Simulation summary

We ran LDA on PbSnGe2Si8 (P1) (-1.2% biaxial strain in the (010) plane) and found that its strain energy is 3.425 meV atom⁻¹ and its average in-plane stress (σxx + σyy)/2 (tensile > 0) is -2.109 GPa.

We ran PBEsol on AlGaMgSeSTe2 (P1) and found that its average volume per atom is 27.5 Å3/atom.

When MnRh (Pm-3m) is calculated with SOGGA11, the density of states within about 0.2 eV of the Fermi energy is 0.847 states/eV per atom, the mean Fermi velocity ⟨vF⟩ is 3.711 10⁵ m/s, the near-EF spin polarization is 81.39 % and the largest single-site spin moment (m_max) is 3.445 μB. Experimentally, MnRh (tetragonal CuAu (L1_0) type, P4/mmm) has an ordered moment of 2.3 μB (for Mn, 77 K, neutron diffraction).

We ran HISS on Bi3AuCu (P21/m) and found that its calculated bandgap is 0.00 eV.

We ran PBEsol on LiCu2VS4 (P-42m) and found that its calculated bandgap is 0.95 eV.

When TlIr2Sc3 (P4/mmm) is calculated with HSE06, the average volume per atom is 18.9 Å3/atom.

When Nb3B2 (P4/mbm) is calculated with SevenNet-0 (machine-learned potential), the average volume per atom is 12.9 Å3/atom.

When hexagonal diamond Si (P63/mmc) (-1% uniaxial strain along [0001]) is calculated with GFN1-xTB (tight binding), the strain energy is 1.070 meV atom⁻¹ and the longitudinal stress in uniaxial tension (+) or compression (−) is -1.557 GPa.

We ran r2SCAN+D3(BJ)-ATM on ZrTe2S (P21/m) and found that its formation energy from the elements is -1.02 eV atom⁻¹.

When Ni2RuW (P4/mmm) is calculated with LDA, the formation energy from the elements is -0.07 eV atom⁻¹.

We ran LDA on In2ZnGeO6 (R3) and found that its directionally averaged hole effective mass (harmonic mean) is 1.877 m0.

We ran GAM on ordered SnSe0.6Te0.4 (C2/m) (remark: doubtful: it includes the strain energy of another functional's geometry) and found that its formation energy from the elements is -0.20 eV atom⁻¹.

When Al2Te3 (Imm2) is calculated with r2SCAN, the VRH shear modulus G is 16.80 GPa, the E_Hill is 41.38 GPa, the ν (Hill average) is 0.232, the aggregate compressional wave velocity VP is 3.294 km/s and the polycrystalline transverse sound velocity is 1.947 km/s.

We ran GAM on PbHg3Se4 (P-43m) and found that its incompressibility is 31 GPa.

When Ga3In3S3Te2Se (P31m) is calculated with HSE06+D3(BJ), the calculated direct gap Eg,dir is 1.034 eV.

When ordered Cs0.5K0.5BiO2 (C2) is calculated with MACE-MPA-0 (machine-learned potential), the average volume per atom is 24.5 Å3/atom.

When Ga6Co3RuFe2 (C2/m) is calculated with PBEsol+SOC (remark: doubtful: the result may owe much to the strain of another method's geometry), the density of states within about 0.4 eV of the Fermi energy is 0.676 states/eV per atom, the largest single-site spin moment (m_max) is 1.349 μB and the largest orbital moment magnitude on any atom is 0.042 μB.

When CaSi2O5 (C2/c) (on the lattice of CaGe2O5) is calculated with r2SCAN+D3(BJ)-ATM, the static relative permittivity is 13.5.

We ran rev-vdW-DF2 on FeTaTeSe2 (Pm) (remark: not the ground state; doubtful: it includes the strain energy of another functional's geometry) and found that its formation energy from the elements is -0.42 eV atom⁻¹.

When SnSiC (P-3m1) (-3% uniaxial strain along [1-100]) is calculated with SevenNet-0 (machine-learned potential) (remark: without LO-TO splitting), the highest optical phonon frequency at Γ is 1218 cm⁻¹.

When CsNaWCl6 (P312) is calculated with SevenNet-0 (machine-learned potential), the formation energy from the elements is -1.43 eV atom⁻¹.

We ran optB88-vdW on Tl2CdZnF6 (P4/mmm) and found that its VRH shear modulus G is 27.60 GPa, its E_Hill is 74.16 GPa, its c11 is 136.2 GPa, its c12 is 52.07 GPa and its c13 is 50.36 GPa.

When B3AlSb3As (Amm2) (at 1.5 GPa) is calculated with HSE06, the calculated bandgap is 1.10 eV.

We ran PBEsol+D3 on LiLa2CuO2S2 (P-4m2) (remark: without LO-TO splitting) and found that its highest optical phonon frequency at Γ is 499 cm⁻¹.